compound & space group & system & theory & remark & ΔE$_f$ [eV] \\
\hline
In$_4$P$_3$As & Pm & neutral missing phosphorus atom (site 1 of 6), 32-atom cell, from the pure elements & LDA & doubtful: it includes the strain energy of another functional's geometry & 2.5 \\
CdHg6SeTe6 & Imm2 & neutral Se-on-Hg antisite (site 3 of 3), 28-atom cell, from the pure elements & HSE06 & doubtful: it includes the strain energy of another functional's geometry & 1.7 \\